Calculated properties

AuBi2Zr6 in P-62m
functional: PBEsol
lowest zone-centre optic mode frequency (negative when imaginary): 76.26 cm^-1